DFT results

Ba2CuAsP [Cmc21] by r²SCAN+rVV10 -> mean Bader atomic volume of barium 28.9 Å3, mean Bader atomic volume of copper 17.5 Å3, mean Bader atomic volume of arsenic 39.8 Å3, mean Bader atomic volume of phosphorus 30.7 Å3
HfFrCl14 [P1] by r²SCAN+rVV10 -> magnetization M 0.1 μB per atom
Bi5Ba8Br [I-4] by r²SCAN+rVV10 -> main component Vzz of the EFG tensor at Br 0.63 ×10²¹ V/m², EFG asymmetry parameter η at the Br site 0.00, Br quadrupolar coupling constant CQ (absolute value) 4.69 MHz, highest ν_NQR(Br) 2.34 MHz
VCsSe2S [P-1] by r²SCAN+rVV10 -> magnetization M 0.0 μB per atom
LaInTe2 [R-3m] by r²SCAN+rVV10 -> B/G 1.69, vl 3.07 km s⁻¹, vt 1.76 km s⁻¹, Debye sound velocity vD 1.96 km s⁻¹, θ_Debye 176 K, minimal lattice thermal conductivity (k_min) 0.33 W m-1 K-1
SrLaRu2Si2 [P4mm] by r2SCAN -> magnetization M 0.0 μB per atom
Pt5GaSn [P4/mmm] by r2SCAN -> Pt 5d PDOS per atom integrated over occupied states 9.0, centre of gravity of the occupied Pt 5d states with respect to the Fermi energy -3.01 eV, Ga 4s PDOS per atom integrated over occupied states 1.2, centre of gravity of the occupied Ga 4s states with respect to the Fermi energy -7.45 eV, Ga 4p PDOS per atom integrated over occupied states 2.4, centre of gravity of the occupied Ga 4p states with respect to the Fermi energy -3.74 eV
PbCPH6Br3 [Pm] by r²SCAN+rVV10 shifted to the HSE06 gap -> n (λ = 589 nm, E at 36° to a) 2.21, index of refraction for b-polarized light (589 nm) 2.26, n (λ = 589 nm, E at 31° to c) 2.30
ScCuBaSe3 [Cmcm] by r2SCAN -> electron effective mass along the a axis 0.39 m_e, electron effective mass along the b axis 1.2 m_e, c-axis electron effective mass 1.2 m_e
CuAsSe [Pnma] by r2SCAN -> B/G 2.54, vl 4.31 km s⁻¹, vt 2.19 km s⁻¹, Debye sound velocity vD 2.45 km s⁻¹, θ_Debye 263 K, minimal lattice thermal conductivity (k_min) 0.63 W m-1 K-1
CaHfAs2 [R-3m] by r2SCAN -> bulk elastic modulus 78 GPa
RuCo3 [P-6m2] by r2SCAN -> intraband plasma frequency 5.28 eV, root-mean-square Fermi velocity 4.48 ×10⁵ m/s, ρ0λ product 8.26 ×10⁻¹⁶ Ω m², ħω_p,min 2.26 eV, max. plasma freq. 6.26 eV, best-axis ρλ 5.97 ×10⁻¹⁶ Ω m²
SrThCu2Ge2 [P-3m1] by r2SCAN -> Cu–Ge nearest-neighbor distance 2.47 angstrom, Th–Ge nearest-neighbor distance 3.11 angstrom, Sr–Cu nearest-neighbor distance 3.34 angstrom
Ba3AgAu3 [Imm2] by r2SCAN -> unscreened plasma energy of the conduction electrons 3.27 eV, minimum unscreened ħω_p over polarizations 3.03 eV, lowest-energy plasmon 7.24 eV, plasmonic figure of merit −ε′/ε″ at 633 nm 0.33, solar energy absorption of an opaque layer 48 %, fraction of daylight transmitted by a 10-nm-thick film 43 %
GaIn2Au3 [C2/c] by r2SCAN -> Ga 4s PDOS per atom integrated over occupied states 1.5, centre of gravity of the occupied Ga 4s states with respect to the Fermi energy -6.19 eV, Ga 4p PDOS per atom integrated over occupied states 2.1, centre of gravity of the occupied Ga 4p states with respect to the Fermi energy -4.00 eV
Zr4Y3 [P6_3/m] by r2SCAN -> 11 component of the elastic stiffness tensor in Voigt notation 103 GPa, 12 component of the elastic stiffness tensor in Voigt notation 43.9 GPa, 13 component of the elastic stiffness tensor in Voigt notation 41.5 GPa, 33 component of the elastic stiffness tensor in Voigt notation 121 GPa, 44 component of the elastic stiffness tensor in Voigt notation 32.5 GPa
Ag2RbAs3Se6 [P2_1/c] by r²SCAN+rVV10 -> E_f -0.3 eV per atom
CuP4S3Br [P-1] by r²SCAN with spin–orbit coupling -> bandgap (r2SCAN, SOC included) 2.02 eV
Rb2KNpSe4 [P2/m] by r²SCAN+rVV10 -> CBM effective mass 3.20 m_e
RbSb2Br7 [P-1] by r²SCAN+rVV10 -> average Bader charge of Rb 0.88 e, average Bader charge of Sb 1.41 e, average Bader charge of Br -0.53 e
ZrPtSr2O6 [Fm-3m] by r2SCAN -> CBM effective mass 0.45 m_e
Co3Fe2 [I4/mmm] by r2SCAN (remark: metallic, and in good metals electrons carry most of the heat) -> PBEsol Wiedemann-Franz electronic thermal conductivity κel at 300 K 290 W m-1 K-1, B/G 1.67, vl 6.54 km s⁻¹, vt 3.78 km s⁻¹, Debye sound velocity vD 4.19 km s⁻¹, θ_Debye 556 K, minimal lattice thermal conductivity (k_min) 1.6 W m-1 K-1
Li6CuB4O10 [P-1] by r²SCAN+U -> E_f -2.4 eV per atom
Ni4Rh4Pt [I4/mmm] by r2SCAN -> PDOS(EF) of nickel 3d orbitals per eV per atom of Ni 0.68, PDOS(EF) of rhodium 4d orbitals per eV per atom of Rh 0.86, PDOS(EF) of platinum 5d orbitals per eV per atom of Pt 0.41